Simulation summary

According to rev-vdW-DF2//r²SCAN+rVV10, the reaction HfCl4 → HfCl3* + Cl* at a full inhibitor layer of ethanol (bound by EtOH → C2H5O* + ½ H2; 4.7 per nm²) on bare Cu(111) (1.48 nm² cell) (remark: not checked against measurements; includes a rearrangement of the surface; the inhibitors move aside, over an unknown barrier) has an E(adsorbed products) − E(separated reactants) of -2.32 eV.
According to RPBE//r²SCAN+rVV10, the reaction O-H* + HfCl4 → O-HfCl3* + HCl (first ligand exchange) on AlN (10-10) surface, OH:Al = 1:1 and H:N = 1:1 in the top layer, OH on Al and H on N (surface cell area 0.93 nm²) (remark: not checked against measurements; other bonds change too) has a reaction energy with both reactants and products at infinite separation of -0.13 eV.
According to ωB97M-V//r²SCAN+rVV10, the reaction O-[C3H9Si]* + RuCpEt(CO)2 → O-Ru(C5H5)(CO)2* + [C3H9Si]Et (RuCpEt(CO)2 = dicarbonyl(cyclopentadienyl)(ethyl)ruthenium) at a full inhibitor layer of (dimethylamino)trimethylsilane (bound by SiMe3(NMe2) + H* → SiC3H9* + C2H7N; 0.7 per nm²) on methylated amorphous SiO2 with 2.8 × 10¹⁴ Si-CH3/cm² and 1.4 × 10¹⁴ OH/cm² (SiOCH model) (1.45 nm² surface unit cell) (remark: not checked against measurements; a spectator ligand has slipped on or left its metal; one patch of a glass that a learned potential made; the slab may have a lower form) has an E(adsorbed products) − E(separated reactants) of 1.97 eV and a reaction energy to the fully separated products, referenced to the separated reactants of 2.79 eV.
At the r²SCAN+rVV10 level, the reaction Si-O + H2 → Si-H + H-O of one molecule with one Si-O bond in phosphosilicate glass with one P to eight Si (modelled as Si32P4O74) (at one 1.63 Å bond picked for a low transition state, with the attacked Si bonded to 4 O, and the leaving O to 2 Si at an angle of 127° to the bond) (remark: this method missed its lab check on reaction energies; the glass is a bond-switching model) shows a product-state energy with the free molecule plus empty glass as the zero of energy (negative = more stable) of 0.93 eV.
According to optB88-vdW//rev-vdW-DF2, the reaction Co(EtCp)* → Co* + (EtCp)* on Al/Co-terminated CoAl(110) (remark: this method puts whole depositions too far uphill; the program warned about an electronic state) has a surface reaction energy ΔE, each adsorbate in its own cell of 0.80 eV.
At the RPBE//r²SCAN+rVV10 level, the reaction H* + H* → H2(g) (recombinative desorption) at the two atoms of one dimer (Ga-H and P-H) on otherwise clean (2×4)-reconstructed (001) surface of GaP with mixed dimers (surface cell area 2.36 nm²) (remark: not checked against measurements; the surface rearranged as it relaxed) shows a reaction energy to the separated products of 0.28 eV, an energy change of reaction up to the adsorbed products of 0.32 eV and an energy of desorption of the gaseous product of -0.04 eV.
At the RPBE//rev-vdW-DF2 level, the reaction CH3NCH2* + O* → CH3NCH* + OH* on W(110) (remark: not checked against measurements) shows a surface reaction energy ΔE, each adsorbate in its own cell of 0.62 eV.
According to r²SCAN+rVV10, the etch step *RuCl3 + *Cl → RuCl4(g) (the Ru is an adatom, and takes Cl from the terrace) on Ru(0001) with a terrace Cl coverage of 1.0 nm⁻² (surface unit cell of 1.01 nm²) (remark: not checked against measurements; a structure isn't fully relaxed; the initial surface has a lower form; the open-shell product is less sure) has a reaction energy to the separated products of 6.44 eV.